Calculated properties

Calculations on Si2H6 adsorbed on amorphous HfO2 with 6.7 F per nm² (coverage 0.84 per nm², intact) with rev-vdW-DF2//r2SCAN+rVV10 (remark: not checked against measurements; one small patch, and a learned potential made the glass; the surface is metastable, as it has a lower form) yield a binding energy to the surface (negative if bound) of -0.54 eV. Calculations on the RhCl(PF3)2·(CH3)3CNH2 adduct preceding gas-phase protolysis to Rh((CH3)3CNH)(PF3)2 and HCl (singlet) with ωB97X-D3(BJ) yield a Rh-Cl internuclear distance for the bond broken in going from reactants to products of 2.34 angstrom, a Rh-Cl Mayer bond order (bond broken by the reaction) of 0.72, a H-N internuclear distance for the bond broken in going from reactants to products of 1.02 angstrom, a H-N Mayer bond order (bond broken by the reaction) of 0.93, a distance between the Rh and N atoms that become bonded in the reaction of 2.15 angstrom and a Mayer bond order of the Rh–N bond formed in the reaction of 0.43. With r2SCAN, we obtain for an O atom (bonded to 3 In; to 4 In without the defect; 3.72 Å from the defect) at interstitial H (charge -1; as a hydroxyl; nearest metals In at 2.4 Å, In at 2.7 Å, In at 2.8 Å, In at 2.8 Å and Zn at 3.2 Å) in In-Zn-O in the amorphous phase (In:Zn at. ratio 5:1) (remark: not checked against measurements; a learned potential made the glass; it may ionize in a larger cell; metals trap two of the electrons, and in HSE06 such forms are almost never as stable as charge +1; includes a lasting rearrangement of the glass; without the cell's charged background, about 0.2 eV higher per unit of positive charge; with the core hole its sign may differ) an initial-state contribution to the O 1s binding energy shift from the average over O atoms in the defect-free film of -0.16 eV and an O 1s binding energy shift in the initial-state approximation, relative to the same atom without the defect of -0.34 eV. Calculations on CH3CH2O adsorbed on Mo(110) with a precoverage of 3.6 PF3 nm⁻² (1.12 nm² cell) with rev-vdW-DF2 yield a shortest O-Mo distance (adsorbate O, surface Mo) of 2.14 angstrom, an internal C-H bond length of the adsorbate of 1.10 angstrom, an internal C-C bond length of the adsorbate of 1.51 angstrom and an internal C-O bond length of the adsorbate of 1.47 angstrom. Calculations on an O atom (bonded to 2 Ga and 1 Zn; 3.60 Å from the defect) at interstitial H (charge +1; as a hydroxyl; nearest metals Ga at 2.4 Å, Ga at 2.5 Å, Zn at 2.6 Å, Zn at 2.7 Å and Ga at 2.9 Å) in amorphous InGaZnO_x (In/Ga/Zn molar ratio 1/3/6) with r2SCAN (remark: not checked against measurements; a learned potential made the glass; without the cell's charged background, about 0.2 eV higher per unit of positive charge; with the core hole its sign may differ) yield an initial-state contribution to the O 1s binding energy shift from the average over O atoms in the defect-free film of 0.01 eV and an O 1s binding energy shift in the initial-state approximation, relative to the same atom without the defect of 0.20 eV. Calculations on the gas-phase ion-pair formation e⁻ + CrO2(OH)(OtBu) → CrO2(OH)⁻ + OtBu⁺ (rearranged) + e⁻ with ωB97M-V//ωB97X-D3(BJ) (remark: not checked against measurements; the double hybrid and the other functionals disagree) yield a thermodynamic threshold (T = 0 K) of 5.95 eV. Calculations on an O atom (neighbours Ga at 1.91 Å (which has 4 O), In at 2.18 Å (5 O), In at 2.22 Å (6 O), In at 2.23 Å (6 O)) in low-density a-InGaZnO4 model with ρ = 5.24 g·cm⁻³ (defect-free, quenched sample 8, 1 eV broadening, energy scale calibrated to ZnO's measured peak) with LAK with a full core hole on r2SCAN geometries (remark: such values missed their lab check; a learned potential made the glass) yield a leading-edge position of the O K-edge XAS at σ_abs = 0.25 Mb of 531.96 eV, a center of mass of the O K-edge XAS spectrum between 528 and 548 eV of 538.34 eV, a location of the 1st of 2 maxima in the O K-edge absorption cross-section of 534.5 eV and an O K-edge photoabsorption peak location (no. 2 of 2) of 537.7 eV. Calculations on an O atom (neighbours In at 2.09 Å (which has 4 O), In at 2.14 Å (5 O), In at 2.19 Å (5 O), In at 2.29 Å (6 O); 2.28 Å from the defect) at an O vacancy (charge +2; the missing O was bonded to 4 In; nearest metals In at 2.2 Å, In at 2.4 Å, In at 2.5 Å, In at 2.7 Å and In at 3.6 Å) in amorphous In-Ga-Zn oxide (In:Ga:Zn = 4:1:1) with LAK on r2SCAN geometries (remark: such values missed their lab check; a learned potential made the glass; the sign means little, as η is near 1) yield a C_Q(¹⁷O) of 1.96 MHz and an electric field gradient asymmetry parameter of 0.96. With HISS, we obtain for a regular Hf-O bond in the interfacial region of orthorhombic Hf0.5Zr0.5O2(100) on amorphous Al2O3 (0.0 Å into the amorphous Al2O3 from interface 1, total charge 0, reaction: among the atoms of Hf-O + H2, a step that breaks Hf-O and H-H and forms Zr-H, Al-H and O-H) (remark: one path at one site in one model; not checked against measurements) a reaction energy of 0.56 eV. Calculations on a loss peak (mostly the bend of OH bonded to Si) in the infrared difference spectrum (after less before, reacting groups only, field normal to the surface, 20 cm-1 line width) of the step Sn-O-H* + HfCl4 → Sn-O-HfCl3* + HCl (earlier: SnCl4 binds at O-H and loses Cl as HCl, then H2O replaces the grafted group's Cl with OH, releasing HCl (three times)) on (101) surface of α-cristobalite SiO2 with 4.9 Q³ silanols/nm² (1.6 nm² cell) with r2SCAN+rVV10 (remark: not checked against measurements; the product may have lower forms) yield a per-cell reduction in infrared intensity I_IR, from peak height as a single-line equivalent of 23 km/mol. With transition-state theory on r2SCAN+rVV10 with PBEsol's prefactor, we obtain for a single Mg adatom at an A step (with a square microfacet) of Hf(0001) (remark: this method missed its lab check on barriers; the slab's magnetism may be an artefact; the prefactor is assumed, and may be tenfold off) an exchange-mediated step-descent rate per path, 25 °C of 1.3e-09 s⁻¹, an exchange-mediated step-descent rate per path, 100 °C of 2.5e-05 s⁻¹, an exchange-mediated step-descent rate per path, 250 °C of 1.9 s⁻¹ and an exchange-mediated step-descent rate per path, 400 °C of 970 s⁻¹. With r2SCAN, we obtain for diffusion of interstitial Os in MoC (molybdenum monocarbide) [P-6m2] a Bader charge on Os at the saddle point of -0.21 e, a transition-state osmium magnetic moment of 0 μB, a V_rel (saddle point) of 24.5 Å3, a minimum Os-C distance at the transition state of 1.95 angstrom and a minimum Os-Mo distance at the transition state of 2.31 angstrom.